Simulation summary

Within DFT (PBEsol), a (010) film of Cs2Se (about 10 Å thick) is found to have an electron affinity of 0.99 eV.

Within HSE06 hybrid DFT, the (10-10) surface of Rb2NaIrBr6 in P-3m1 (6.4 Å film) is found to have an electron affinity of 2.48 eV.

The (100) surface of InGaAl2P4 in I-42m (13.9 Å film) was studied in r2SCAN meta-GGA, where its electron affinity equals 4.08 eV.

Within r2SCAN meta-GGA, the (001) CdAs₂ surface in P4₁2₁2, No. 92 (15.5 Å thick film) is found to have an electron affinity of 3.36 eV.

Within DFT-LDA, a 2D form of Ga₃InTeSe₃ in Cm, No. 8 (thickness of 2 layers) (remark: doubtful) is found to have an electron affinity of 4.66 eV.

Within DFT-LDA, the (110) surface of RbKCl2 in Fm-3m (10.8 Å film) is found to have an electron affinity of 1.70 eV.

the (001) GaAgOS surface in P2₁/c, No. 14 (11.6 Å thick film) was studied in DFT-LDA, where its electron affinity equals 4.85 eV.

The (100) surface of Mg2AgAlS4 in I-42m (5.7 Å film) was studied in r2SCAN meta-GGA, where its electron affinity equals 4.31 eV.

the (001) InCa₃N₃ surface in Cmcm, No. 63 (12.5 Å thick film) was studied in DFT (PBEsol), where its electron affinity equals 3.25 eV.

Within WC, the (010) Al₂BAs₃ surface in Imm2, No. 44 (22.8 Å thick film) is found to have an electron affinity of 4.05 eV.

the (112̄0) Li₂KAs surface in R3̄m, No. 166 (11.0 Å thick film) was studied in TASK, where its electron affinity equals 1.14 eV.

the (112̄0) TiLiCsF₆ surface in P312, No. 149 (5.3 Å thick film) was studied in r2SCAN meta-GGA, where its electron affinity equals 3.75 eV.

The (001) surface of LaCrS3 in Pnma (6.5 Å film) was studied in optB88-vdW, where its electron affinity equals 3.85 eV.

the (010) Bi₂SSe₂ surface in Pnma, No. 62 (4.1 Å thick film) was studied in HSE06 hybrid DFT, where its electron affinity equals 4.07 eV.

Within HSEsol, the (010) surface of PbCdOCl2 in P21/c (18.1 Å film) is found to have an electron affinity of 3.43 eV.

A 2D form of Pt₂TiHfSe₈ was studied in r2SCAN meta-GGA, where its electron affinity equals 4.75 eV.

Within TM, the (100) Ga₅P₂As₂Sb surface in C2, No. 5 (13.4 Å thick film) is found to have an electron affinity of 3.75 eV.

the (010) Cd₂MgSTe₂ surface in Imm2, No. 44 (19.9 Å thick film) was studied in HISS, where its electron affinity equals 3.85 eV.

the (112̄0) BaSiF₆ surface in R3̄m, No. 166 (10.8 Å thick film) was studied in DFT (PBEsol), where its electron affinity equals 1.49 eV.

A sheet of In2Sb4Se4Te5 in Cm (1 layer) was studied in r²SCAN+D3(BJ), where its electron affinity equals 4.73 eV.

Within HSE06 hybrid DFT, the (010) Cd₂P₃I surface in C2/c, No. 15 (9.3 Å thick film) is found to have an electron affinity of 4.00 eV.

Chlorine on the iodine site in a sheet of Au₂BrI (1 of 9 replaced) was studied in HISS (remark: doubtful), where its electron affinity equals 2.51 eV.

A 2D form of ZnS₂C₂O₆F₆ in R3̄, No. 148 (1L) was studied in rVV10, where its electron affinity equals 2.42 eV.

Within DFT-LDA, a 2D form of Ga₃InSe₄ in Cm, No. 8 (1L) (remark: doubtful) is found to have an electron affinity of 4.35 eV.